DFT results

Q: What does GLLB-SC give for Sr2Sn in Pnma?
A: The band gap calculated with the GLLB-SC functional is 0.93 eV.

Task: estimate the GLLB-SC result for BaNb2V2O11 in R-3m.
Answer: band gap calculated with the GLLB-SC functional 4.28 eV

Q: What does GLLB-SC give for wurtzite-derived Mg2SbN3 in Cmc21?
A: The band gap calculated with the GLLB-SC functional is 3.17 eV.